DFT results

| Compound | Method | Calculated band gap [eV] | observed |
|---|---|---|---|
| rock salt NaCl | GW (G₀W₀@PBE) | 8.06 | band gap = 8.6 eV (298 K) |